First-principles data

At the r2SCAN+rVV10 level, Zr(SO4)2 (Pnma) shows a formation energy of -2.1 eV per atom. In experiments on it, the formation enthalpy is -2217.1 kJ/mol (298 K).
At the r2SCAN level, scandium iridium silicide (ScIrSi2) (Pnma) shows a shear modulus of 102 GPa and a Young's modulus of 253 GPa.
According to r2SCAN+rVV10, mercury cadmium niobium telluride (Hg7Cd24NbTe32) (Cm) (remark: the magnetic order is undecided) has a magnetic moment of 0.0 μB per atom.
At the r2SCAN's bands with HSE06's correction to the gap (with spin-orbit coupling) level, chalcopyrite silver gallium ditelluride (temperature: 300, doping: 20) shows a calculated band gap with spin-orbit coupling, negative for an overlap of 1.00 eV.